DFT results

We ran r2SCAN+rVV10 on the P21/c monoclinic phase of ZrO2 with Li dopants at 6.25% of cation sites and charge-neutralizing O vacancies at 4.69% of sites (stress-free, one quasi-random Zr30Li2O61 cell) and found that its density ρ is 5.528 g/cm³ and its effective IR-active phonon frequency is 347 cm-1. When monoclinic (P21/c) Hf0.5Zr0.5O2 with Ti on 6.25% of the cation sites (clamped to the polar phase's (111) plane at +2% biaxial strain, in its own lowest orientation, one quasi-random Hf15Zr15Ti2O64 cell) is calculated with r2SCAN+rVV10, the density ρ is 8.066 g/cm³ and the effective IR-active phonon frequency is 332 cm-1. When solid C12H28O4Si (SMILES CC(C)O[Si](OC(C)C)(OC(C)C)OC(C)C) (molecular crystal, space group I41/a, 2 formula units per primitive cell) is calculated with rev-vdW-DF2, the density ρ is 1.140 g/cm³, the lattice constant a is 7.972 Å, the lattice constant c is 24.241 Å and the lowest non-acoustic phonon frequency at the Gamma point is 36 cm-1. We ran r2SCAN+rVV10 on monoclinic (P21/c) Hf0.5Zr0.5O2 with Y on 6.25% of the cation sites and compensating vacancies on 1.56% of the O sites (clamped to the polar phase's (111) plane at 0% biaxial strain, in its own lowest orientation, one quasi-random Hf15Zr15Y2O63 cell) (remark: the monoclinic phase is strongly distorted) and found that its density ρ is 7.677 g/cm³ and its effective IR-active phonon frequency is 270 cm-1. We ran rev-vdW-DF2 on solid Ga(C5H13N3)H3 (C5H13N3 has SMILES CN(C)C(=N)N(C)C) (molecular crystal, space group P21/c, 4 formula units per primitive cell) and found that its density ρ is 1.361 g/cm³ and its lattice constant along the unique axis is 9.748 Å. When wz-AlN:Ga,La with 4.17% Ga and 4.17% La as percentages of all cation sites (stress-free, one quasi-random Al44Ga2La2N48 cell) is calculated with r2SCAN+rVV10, the density ρ is 3.654 g/cm³, the ω_eff,⊥ of the polar phonons (⊥ c) is 626 cm-1 and the effective polar phonon frequency (∥ c) is 571 cm-1. We ran r2SCAN+rVV10 on polar orthorhombic (Pca21) Hf0.5Zr0.5O2 with Gd on 12.5% of the cation sites, Ge on 6.25% of the cation sites and compensating vacancies on 3.12% of the O sites (stress-free, one quasi-random Hf13Zr13Gd4Ge2O62 cell) and found that its density ρ is 7.987 g/cm³ and its effective IR-active phonon frequency is 288 cm-1. When solid Cu4(C9H18N3)2(hmds)2 (C9H18N3 has SMILES CCN(CC)C(=[N-])N1CCCC1) (molecular crystal, space group P-1, 1 formula unit per primitive cell) is calculated with rev-vdW-DF2, the density ρ is 1.404 g/cm³. We ran r2SCAN+rVV10 on the P21/c monoclinic phase of ZrO2 with Sr dopants at 3.12% of cation sites and charge-neutralizing O vacancies at 1.56% of sites (clamped to the polar phase's (001) plane at +2% biaxial strain, in its own lowest orientation, one quasi-random Zr31SrO63 cell) and found that its density ρ is 5.738 g/cm³ and its effective IR-active phonon frequency is 343 cm-1. We ran r2SCAN+rVV10 on polar Pca2₁ ZrO2 with cation-site fractions of 6.25% La and 6.25% Ta ((001) film at +2% biaxial strain, one quasi-random Zr28La2Ta2O64 cell) and found that its density ρ is 6.171 g/cm³ and its effective IR-active phonon frequency is 266 cm-1. We ran r2SCAN+rVV10 on P21/c Hf0.5Zr0.5O2 co-doped with 6.25% V on the cation sublattice and 3.12% N on the anion sublattice (stress-free, one quasi-random Hf15Zr15V2O62N2 cell) and found that its density ρ is 7.787 g/cm³ and its effective IR-active phonon frequency is 345 cm-1. When polar orthorhombic (Pca21) HfO2 with Er on 6.25% of the cation sites and compensating vacancies on 1.56% of the O sites ((001) film at +2% biaxial strain, one quasi-random Hf30Er2O63 cell) is calculated with r2SCAN+rVV10, the density ρ is 10.101 g/cm³ and the effective IR-active phonon frequency is 282 cm-1. When solid Ga2(C7H10F6NO2)2(Me)4 (C7H10F6NO2 has SMILES COCCNCC([O-])(C(F)(F)F)C(F)(F)F) (molecular crystal, space group P21/c, 2 formula units per primitive cell, hypothetical packing copied from the In analogue) is calculated with rev-vdW-DF2 (remark: the molecule's bonds changed as the crystal relaxed, so its structure may be wrong), the density ρ is 1.747 g/cm³ and the lattice constant along the unique axis is 12.094 Å. When wz-AlN with a cation-site Lu concentration of 25% (stress-free, one quasi-random Al36Lu12N48 cell) is calculated with r2SCAN+rVV10, the density ρ is 5.548 g/cm³, the ω_eff,⊥ of the polar phonons (⊥ c) is 602 cm-1 and the effective polar phonon frequency (∥ c) is 510 cm-1. We ran r2SCAN+rVV10 on wz-AlN:Ca,Si with 8.33% Ca and 8.33% Si as percentages of all cation sites ((0001) film at -3% biaxial strain, one quasi-random Al40Ca4Si4N48 cell) and found that its density ρ is 3.397 g/cm³, its ω_eff,⊥ of the polar phonons (⊥ c) is 678 cm-1 and its effective polar phonon frequency (∥ c) is 612 cm-1. We ran r2SCAN+rVV10 on wz-ZnO with a cation-site Mg concentration of 25% (stress-free, one quasi-random Zn36Mg12O48 cell) and found that its density ρ is 5.041 g/cm³, its ω_eff,⊥ of the polar phonons (⊥ c) is 432 cm-1 and its effective polar phonon frequency (∥ c) is 401 cm-1. We ran rev-vdW-DF2 on solid Ru(C5F5)(C5H5) (C5F5 has SMILES Fc1c(F)c(F)[c-](F)c1F) (molecular crystal, space group P21/m, 2 formula units per primitive cell, hypothetical packing copied from the Fe analogue) and found that its density ρ is 2.275 g/cm³, its lattice constant along the unique axis is 10.536 Å and its lowest non-acoustic phonon frequency at the Gamma point is 19 cm-1. When polar orthorhombic HfO2 (space group 29) with a cation-site Ce fraction of 12.5% ((111) film at 0% biaxial strain, one quasi-random Hf28Ce4O64 cell) is calculated with r2SCAN+rVV10, the density ρ is 9.994 g/cm³ and the effective IR-active phonon frequency is 293 cm-1. We ran r2SCAN+rVV10 on Zr-substituted HfO2 (monoclinic, P21/c) with a Zr cation fraction of 75% (stress-free, one quasi-random Zr24Hf8O64 cell) and found that its density ρ is 6.915 g/cm³ and its effective IR-active phonon frequency is 349 cm-1. We ran r2SCAN+rVV10 on tetragonal ZrO2 (P42/nmc) whose cation sites are 6.25% Al and 3.12% Si and whose O sites are 1.56% vacant for charge compensation (stress-free, one quasi-random Zr29Al2SiO63 cell) (remark: the tetragonal cell is distorted, and is tetragonal only on average) and found that its density ρ is 5.832 g/cm³. We ran r2SCAN+rVV10 on Ge-doped polar orthorhombic (Pca2_1) ZrO2 with Ge on 3.12% of the cation sites and uncompensated vacancies on 3.12% of the O sites (stress-free, one quasi-random Zr31GeO62 cell) and found that its density ρ is 5.944 g/cm³ and its effective IR-active phonon frequency is 305 cm-1. When La-doped, O-deficient Pca2_1 Hf0.5Zr0.5O2 with La on 6.25% of cation sites and O vacancies on 1.56% (charge-compensating) plus 3.12% (uncompensated) of the O sites (stress-free, one quasi-random Hf15Zr15La2O61 cell) is calculated with r2SCAN+rVV10, the density ρ is 8.096 g/cm³ and the effective IR-active phonon frequency is 302 cm-1. We ran PBEsol on randomly distributed substitutional Si on W sites in W2N [I4_1/amd, no. 141] (3.1 per 100 lattice sites, or 5% of the W sites) (remark: many defects may have changed form on relaxing) and found that its density ρ is 17.1 g/cm³ and its ΔV/V_0 vs. the defect-free crystal with equal site count (uncertainty ≥ 0.5 percentage points) is -0.1 %. We ran r2SCAN+rVV10 on Hf0.5Zr0.5O2 (monoclinic, P21/c) (clamped to the polar phase's (101) plane at -1% biaxial strain, in its own lowest orientation, one quasi-random Hf16Zr16O64 cell) (remark: the monoclinic phase is strongly distorted) and found that its density ρ is 7.851 g/cm³ and its effective IR-active phonon frequency is 212 cm-1.